Simulation summary

| crystal | symmetry | theory | remark | result |
|---|---|---|---|---|
| Ti$_{3}$TaIn$_{2}$C$_{2}$ | P3m1, No. 156 | r2SCAN+D3(BJ)-ATM+SOC | - | DOS within ~0.2 eV of E$_{F}$ 0.338 states/eV per atom |
| KIn$_{2}$TaSe$_{4}$ | I-42m, No. 121 | DD-r2SCANH | - | computed band-gap energy 2.69 eV |
| SrPdO$_{3}$ | P6$_{3}$22, No. 182 | LDA | doubtful | conduction-band effective mass 2.10 m₀ |
| GaVO$_{4}$ | C2/m, No. 12 | r2SCAN+D3(BJ) | doubtful | conduction-band effective mass 1.88 m₀ |
| SrCa2SSe2 | Immm | r2SCAN | - | lowest zone-center optical phonon frequency (negative if imaginary) 110.3 cm^-1; mean electronic dielectric constant ε$_{∞}$ 4.807; direction-averaged n(0) 2.193 |
| LaRh$_{2}$PtB | P4/mmm, No. 123 | HSE06 | - | E$_{form}$ -0.95 eV per atom |
| Ca$_{4}$LaY$_{3}$Zn$_{4}$ | Cm, No. 8 | r2SCAN | - | E$_{form}$ -0.18 eV per atom |
| WMoRu5Cu | Amm2 | r2SCAN+SOC | - | DOS within ~0.2 eV of E$_{F}$ 0.760 states/eV per atom |